Computed values

Formula  Space group  Case  Functional  Remark  Result
Ga<sub>4</sub>PAsSb<sub>2</sub>  #25  neutral Ga on the P site, 32-atom supercell, elemental reference states  HSE  doubtful: it includes the strain energy of another functional's geometry  E<sub>form</sub> 1.96 eV
IrRhZnSi  #216  (1 1 0) surface plane, film 10.4 angstroms in thickness  optB86b-vdW  doubtful: it includes the strain energy of another functional's geometry  specific surface energy 1.45 J/m²